AuMo3S6 (space group P-6m2) by r2SCAN+rVV10 -> K0 66 GPa